Relaxed structures from a DFT study of one impact of a neutral 25 eV Ar atom on α-cristobalite SiO2(101) with 4.9 single silanols per nm², after adding 2.5 HCl per nm²; incident along the normal, on a line that passes 1.64 Å from O 0.3 Å below the top and 1.97 Å from H at the top

They can include metastable forms, forms that only their symmetry keeps from distorting, and reference structures, such as a clean host or a free molecule. Many lattices were held, and may come from another functional. Learned potentials proposed many of the starting structures, and made any amorphous part.

A slab (4 Cl, 20 H, 64 O and 32 Si atoms), relaxed in r2SCAN with the first 40 atoms held:
120
Lattice="-2.0524 12.6918 0 -12.8567 0 0 0 0 25.4" pbc="T T F"
H -5.777 2.814 2
H -9.504 5.987 2
H -13.231 9.16 2
H -4.102 12.333 2
H -11.127 0.184 2.474
H -1.997 3.357 2.474
H -5.725 6.53 2.474
H -9.452 9.703 2.474
O -6.996 1.102 3.332
O -10.724 4.275 3.332
O -1.594 7.448 3.332
O -5.321 10.621 3.332
Si -6.268 2.542 3.355
Si -9.995 5.715 3.355
Si -13.722 8.888 3.355
Si -4.593 12.061 3.355
Si -10.603 0.295 3.843
O -3.59 0.518 3.773
Si -1.473 3.467 3.843
O -7.317 3.691 3.773
Si -5.201 6.64 3.843
O -11.045 6.864 3.773
Si -8.928 9.813 3.843
O -1.915 10.037 3.773
O -12.857 2.816 3.898
O -3.727 5.989 3.898
O -7.455 9.162 3.898
O -11.182 12.335 3.898
Si -7.625 0.017 4.345
O -10.474 1.84 4.29
Si -11.352 3.19 4.345
O -1.344 5.013 4.29
Si -2.223 6.363 4.345
O -5.071 8.186 4.29
Si -5.95 9.536 4.345
O -8.799 11.358 4.29
O -5.051 2.577 4.414
O -8.778 5.75 4.414
O -12.506 8.923 4.414
O -3.376 12.096 4.414
Si -3.752 1.719 4.855
O -2.441 2.663 4.864
Si -7.472 4.895 4.855
O -6.178 5.859 4.862
Si -11.213 8.064 4.85
O -9.902 9.013 4.867
Si -2.083 11.234 4.851
O -13.627 12.182 4.867
O -2.155 7.027 5.813
O -7.591 0.616 5.85
O -11.316 3.779 5.855
O -5.919 10.163 5.851
O -11.448 7.491 6.344
O -2.325 10.647 6.337
O -3.961 1.173 6.367
O -7.589 4.335 6.37
O -3.448 5.284 7.247
Si -2.744 6.74 7.284
Si -8.147 0.426 7.352
Si -11.87 3.582 7.361
O -7.263 8.527 7.352
Si -6.448 9.929 7.362
O -12.601 2.144 7.487
O -10.954 11.688 7.459
O -9.156 1.634 7.708
O -12.902 4.772 7.706
O -3.836 7.872 7.664
Si -10.842 7.638 7.838
O -13.076 10.125 7.846
Si -14.567 10.767 7.829
O -7.458 11.108 7.835
O -1.865 0.643 7.916
Si -3.32 1.342 7.851
Si -7.023 4.533 7.879
O -9.36 6.981 7.875
O -5.543 3.922 8.072
O -3.143 2.892 8.277
O -6.939 6.101 8.279
Si -7.874 7.408 8.336
O -10.679 9.196 8.257
O -14.419 12.313 8.273
O -6.922 0.515 8.412
Si -0.365 0.985 8.434
O -10.646 3.676 8.425
Si -3.995 4.267 8.387
O -1.548 6.817 8.367
O -5.242 9.923 8.438
Si -11.6 10.515 8.362
Si -9.338 2.811 8.813
Si -13.128 5.936 8.828
Si -3.959 9 8.829
Si -7.677 12.347 8.849
O -4.316 0.595 8.891
O -8.032 3.76 8.873
O -11.805 6.876 8.883
O -2.648 9.955 8.862
O -3.841 4.952 9.857
O -0.331 1.364 10.021
H -2.936 4.99 10.228
Cl -7.888 8.12 10.248
O -9.537 2.139 10.287
O -13.554 5.346 10.269
H -4.324 7.389 10.347
O -4.152 8.343 10.291
Cl -11.688 11.094 10.305
H -12.859 2.229 10.36
O -8.079 11.872 10.369
H -12.927 4.817 10.819
H -7.596 11.141 10.785
H -10.212 2.593 10.884
H -8.399 1.316 11.08
H -7.237 0.13 11.227
H -12.414 0.405 11.575
O -7.786 0.806 11.72
Cl -11.735 3.416 11.876
H -8.467 0.326 12.418
O -12.17 0.622 12.51
H -12.045 1.649 12.474
H -11.212 0.204 12.808
Cl -11.737 12.384 13.496

A slab after an impact (4 Cl, 20 H, 64 O and 32 Si atoms), relaxed in r2SCAN with the first 40 atoms held:
120
Lattice="-2.0524 12.6918 0 -12.8567 0 0 0 0 25.4" pbc="T T F"
H -5.777 2.814 2
H -9.504 5.987 2
H -13.231 9.16 2
H -4.102 12.333 2
H -11.127 0.184 2.474
H -1.997 3.357 2.474
H -5.725 6.53 2.474
H -9.452 9.703 2.474
O -6.996 1.102 3.332
O -10.724 4.275 3.332
O -1.594 7.448 3.332
O -5.321 10.621 3.332
Si -6.268 2.542 3.355
Si -9.995 5.715 3.355
Si -13.722 8.888 3.355
Si -4.593 12.061 3.355
Si -10.603 0.295 3.843
O -3.59 0.518 3.773
Si -1.473 3.467 3.843
O -7.317 3.691 3.773
Si -5.201 6.64 3.843
O -11.045 6.864 3.773
Si -8.928 9.813 3.843
O -1.915 10.037 3.773
O -12.857 2.816 3.898
O -3.727 5.989 3.898
O -7.455 9.162 3.898
O -11.182 12.335 3.898
Si -7.625 0.017 4.345
O -10.474 1.84 4.29
Si -11.352 3.19 4.345
O -1.344 5.013 4.29
Si -2.223 6.363 4.345
O -5.071 8.186 4.29
Si -5.95 9.536 4.345
O -8.799 11.358 4.29
O -5.051 2.577 4.414
O -8.778 5.75 4.414
O -12.506 8.923 4.414
O -3.376 12.096 4.414
Si -7.483 4.892 4.848
Si -3.754 1.719 4.851
O -2.445 2.667 4.866
O -6.173 5.84 4.867
Si -11.21 8.063 4.85
O -9.899 9.011 4.868
Si -2.08 11.239 4.85
O -13.623 12.182 4.866
O -11.257 3.813 5.839
O -7.565 0.613 5.852
O -2.171 6.956 5.856
O -5.888 10.135 5.851
O -7.712 4.334 6.349
O -11.437 7.496 6.35
O -3.975 1.157 6.352
O -2.306 10.691 6.355
O -12.632 2.148 7.285
Si -11.842 3.557 7.319
Si -8.113 0.407 7.355
O -3.501 5.336 7.441
Si -2.721 6.747 7.364
O -7.222 8.501 7.421
Si -6.432 9.912 7.352
O -10.931 11.675 7.444
O -9.137 1.602 7.714
O -12.859 4.754 7.693
O -3.727 7.96 7.722
O -7.462 11.105 7.719
Si -3.339 1.32 7.834
Si -7.075 4.479 7.829
Si -10.82 7.641 7.839
Si -14.531 10.866 7.836
O -1.865 0.658 7.882
O -5.613 3.794 7.87
O -9.339 6.979 7.877
O -13.064 10.175 7.87
Si -0.361 1.062 8.341
O -3.206 2.869 8.275
O -6.934 6.034 8.271
O -10.673 9.196 8.269
O -14.363 12.416 8.268
O -6.9 0.464 8.427
Si -4.129 4.199 8.395
O -1.506 6.779 8.436
Si -7.846 7.356 8.362
O -5.241 9.947 8.439
Si -11.574 10.529 8.376
O -10.676 3.563 8.451
Si -9.33 2.754 8.842
Si -13.067 5.892 8.826
Si -7.649 12.277 8.819
O -4.31 0.557 8.88
O -8.05 3.735 8.879
O -11.78 6.877 8.886
Si -3.911 9.11 8.851
O -2.639 10.113 8.886
O -13.106 1.614 9.867
O -4.146 4.785 9.904
H -0.568 2.51 10.066
O -13.275 5.114 10.24
Cl -7.873 8.029 10.29
O -4.105 8.455 10.316
Cl -11.605 11.137 10.315
O -7.93 11.693 10.315
O -9.41 2.14 10.354
H -7.824 10.744 10.491
H -4.598 4.299 10.607
H -10.267 1.797 10.656
H -13.694 5.587 10.973
H -3.644 8.866 11.06
H -8.024 1.249 11.295
H -6.915 0.11 11.357
O -7.37 0.808 11.888
H -8.066 0.192 12.845
Cl -10.9 12.21 13.867
H -8.963 1.46 14.838
O -9.029 2.404 15.122
H -9.851 2.452 15.635
H -7.746 2.903 16.082
Cl -6.754 3.351 16.844
